Compound & Case & Method & Remark & N 1s core-level binding energy (CLBE, from the surface's pre-adsorption vacuum level, aligned to one measured peak) [eV] \\
\hline
hydroxylated (-111) surface of monoclinic HfO2 with 2.3 terminal and 2.3 bridging OH groups per nm² & N atom (bonded to 2 C and Hf; one of 4 alike) of intact adsorbed Hf(NEt2)4, adsorption density 0.57 nm⁻² & HSE06 ΔSCF on r2SCAN+rVV10 geometries & its lab check passed, but had no case like this; at best metastable, as a reacted form is lower & 401.97 \\